With PBEsol, we obtain for the HfZrCu(100) surface [I4mm] (7.9 Å film) a ⟨dNN⟩ of 2.741 angstrom, an extent of the slab's atomic coordinates along the surface normal of 6.278 angstrom and a minimum interatomic distance of 2.658 angstrom. With PBEsol, we obtain for the BiSb3SeTe5(010) surface [Cm] (6.4 Å film) a ⟨dNN⟩ of 2.828 angstrom, an extent of the slab's atomic coordinates along the surface normal of 5.718 angstrom and a minimum interatomic distance of 2.579 angstrom. Calculations on the TiVSi4(110) surface [F222] (6.1 Å film) with PBE yield a ⟨dNN⟩ of 2.456 angstrom, an extent of the slab's atomic coordinates along the surface normal of 5.227 angstrom and a minimum interatomic distance of 2.429 angstrom. With LDA, we obtain for the cuprite-type Ag2O(111) surface (8.0 Å film) a ⟨dNN⟩ of 2.017 angstrom, an extent of the slab's atomic coordinates along the surface normal of 6.636 angstrom and a minimum interatomic distance of 1.990 angstrom.